Within transition-state theory on HSE06-D3(BJ)//r2SCAN+rVV10, the reaction Ge2H6(g) + H* → GeH3* + GeH4(g) (exchange with a surface group; the molecule's Ge atom gives one of its own H atoms to the leaving group, and takes the surface's) at a surface Si atom at a step's edge on H-passivated Si(001)-(2×1) with nonrebonded SB step edges (surface cell area 4.73 nm²) (remark: not checked against measurements) is found to have a log10 of the reaction rate per free site in s⁻¹ from the gas at 1 Torr and 400 °C of -5.6, a log10 of the reaction rate per free site in s⁻¹ from the gas at 1 Torr and 600 °C of -3.5, a log10 of the reaction rate per free site in s⁻¹ from the gas at 1 Torr and 800 °C of -2.2, a log10 of the reaction rate per free site in s⁻¹ from the gas at 1 Torr and 1000 °C of -1.3, a log10 of the rate coefficient in s⁻¹ for crossing the barrier out of the adsorbed state at 400 °C of 1.8 and a log10 of the rate coefficient in s⁻¹ for crossing the barrier out of the adsorbed state at 600 °C of 4.4.

Within transition-state theory on r2SCAN+rVV10, the etch step (*O)3Si(OH) + HF(g) → (*O)2SiF(OH) + *OH (HF breaking the Si-O back bond) on α-cristobalite SiO2(101) with 4.9 single silanols per nm² (1.63 nm² cell) (remark: this method missed its lab check on barriers; a higher saddle may lie on the way) is found to have a log10 of the reaction rate per free site (s⁻¹) from the gas at 1 Torr and 250 °C of -4.1, a log10 of the reaction rate per free site (s⁻¹) from the gas at 1 Torr and 600 °C of -1.5, a log10 of the unimolecular rate constant in s⁻¹ at 25 °C, adsorbed state to transition state of -9.7, a log10 of the unimolecular rate constant in s⁻¹ at 250 °C, adsorbed state to transition state of -0.2 and a log10 of the unimolecular rate constant in s⁻¹ at 600 °C, adsorbed state to transition state of 4.9.